Computed values

Crystal & Case & Functional & Remark & Result \\
\hline
GaN(10-10) terminated by one OH per top Ga and one H per top N, loaded with 6.1 HF/nm² & reaction HF(g) → HF(surface, split or whole), 0.99 nm² surface cell & r2SCAN+rVV10 & not checked against measurements; a rebuilt layer, which a real surface needn't reach & mean reaction energy (from zero up to this coverage) -1.18 eV; mean reaction energy (from 4.1 per nm² up to this coverage) -1.01 eV \\
H-saturated Ge(111) (one H bonded to each top Ge atom) after 1.6 HCl per nm² have been adsorbed & reaction HCl(g) → HCl(surface, split or whole), 1.25 nm² surface cell & RPBE//r2SCAN+rVV10 & r2SCAN+rVV10 missed its lab check on metals; a rebuilt layer, which a real surface needn't reach & mean reaction energy (from zero up to this coverage) 0.08 eV; mean reaction energy (from 0.8 per nm² up to this coverage) -0.10 eV \\
I adsorbed on clean ZrN(100), coverage 9.5 nm⁻² & reaction I(g) → I(surface), 0.84 nm² surface cell & rev-vdW-DF2//r2SCAN+rVV10 & not checked against measurements & mean reaction energy (from zero up to this coverage) -2.44 eV \\
4H-SiC(000-1) terminated by one H per top-layer C atom, after adsorption of 3.1 HF nm⁻² & reaction HF(g) → HF(surface, split or whole), 0.98 nm² surface cell & rev-vdW-DF2//r2SCAN+rVV10 & r2SCAN+rVV10 missed its lab check on metals; a rebuilt layer, which a real surface needn't reach; on the hexagonally stacked one of this polytype's two terraces & mean reaction energy (from zero up to this coverage) -1.17 eV; mean reaction energy (from 2.0 per nm² up to this coverage) -1.93 eV \\
bare Cu(111) following bromine adsorption, 18.2 × 10¹⁴ cm⁻² Br added & reaction Br(g) → Br(surface), 0.66 nm² surface cell & rev-vdW-DF2//r2SCAN+rVV10 & r2SCAN+rVV10 missed its lab check; a lower structure may exist; a rebuilt layer, which a real surface needn't reach & mean reaction energy (from zero up to this coverage) -2.24 eV \\
hydroxylated m-ZrO2 (001) surface, bridging OH density 7.5 nm⁻², following replacement of 1.9 OH nm⁻² by Cl & reaction OH(surface) + HCl(g) → Cl(surface) + H2O(g), 1.07 nm² surface cell & rev-vdW-DF2//r2SCAN+rVV10 & not checked against measurements & mean reaction energy (from zero up to this coverage) 0.01 eV; mean reaction energy (from 0.9 per nm² up to this coverage) 0.01 eV \\
initially bare Au(100), after adsorbing 3.0 F per nm² & reaction HF(g) → F(surface) + 1/2 H2(g), 1.34 nm² cell & rev-vdW-DF2//r2SCAN+rVV10 & r2SCAN+rVV10 missed its lab check & mean reaction energy (from zero up to this coverage) 0.71 eV \\
Br adsorbed on clean InP(110), coverage 12.2 nm⁻² & reaction Br(g) → Br(surface), 1.47 nm² surface cell & r2SCAN+rVV10 & this method missed its lab check on metals; a rebuilt layer, which a real surface needn't reach & mean reaction energy (from zero up to this coverage) -2.59 eV \\
Si(100) slab with HCl uptake of 6.8 molecules per square nanometre, built from the bare p(2×2) surface with buckled dimers & reaction HCl(g) → HCl(surface, split or whole), 1.18 nm² surface cell & RPBE//r2SCAN+rVV10 & r2SCAN+rVV10 missed its lab check on metals; a rebuilt layer, which a real surface needn't reach & mean reaction energy (from 5.1 per nm² up to this coverage) -0.42 eV \\
initially bare CoSi2(111), ending in a Si-Co-Si trilayer, after adsorbing 0.9 O per nm² & reaction H2O(g) → O(surface) + H2(g), 1.10 nm² cell & RPBE//r2SCAN+rVV10 & not checked against measurements & mean reaction energy (from zero up to this coverage) 0.16 eV \\
rearranged bare C54-TiSi2(001) carrying 5.1 adsorbed S per nm² & reaction H2S(g) → S(surface) + H2(g), 1.57 nm² surface cell & rev-vdW-DF2//r2SCAN+rVV10 & not checked against measurements; a rebuilt layer, which a real surface needn't reach & mean reaction energy (from zero up to this coverage) -1.96 eV \\
α-quartz SiO2(10-10) with 7.6 vicinal silanols per nm², after adsorbing 4.6 HCl per nm² & reaction HCl(g) → HCl(surface, split or whole), 1.31 nm² cell & RPBE//r2SCAN+rVV10 & not checked against measurements & mean reaction energy (from zero up to this coverage) -0.02 eV; mean reaction energy (from 3.1 per nm² up to this coverage) -0.08 eV \\